Calculated properties

According to r2SCAN meta-GGA, orthorhombic Co2 Ni1 Pt1 [Cmmm, No. 65] (fixed Co2PtPd cell) has a DOS within ~0.2 eV of EF of 0.860 states/eV per atom, an average Fermi velocity of 3.558 10⁵ m/s, a spin polarisation in the vicinity of the Fermi level of -68.61 % and a largest local magnetic moment (spin contribution) of 2.133 μ_B.
According to PBE+D4, orthorhombic Al1 As2 Ca1 Li1 [Pmmm, No. 47] has a DOS within ~0.2 eV of EF of 0.450 states/eV per atom.